First-principles data

SrZrSb (space group I4/mmm), +2.4% biaxial strain in the (001) plane
functional: PBEsol
volume: 29 Å³ per atom